Calculated properties

Crystal	Symmetry	Functional	Result
Al₄PN₂Sb	P3m1	SevenNet-0 (machine-learned potential)	polycrystalline shear modulus in the Voigt-Reuss-Hill approximation 22.02 GPa; Young's modulus (Voigt–Reuss–Hill average) 60.22 GPa; C11 104.1 GPa; C12 46.32 GPa; C13 65.54 GPa; C33 131.2 GPa
Sr₂HfZrO₆	P4/mmm	DFT (PBEsol)	polycrystalline shear modulus in the Voigt-Reuss-Hill approximation 99.87 GPa; Young's modulus (Voigt–Reuss–Hill average) 250.6 GPa; C11 359.3 GPa; C12 75.79 GPa; C13 75.81 GPa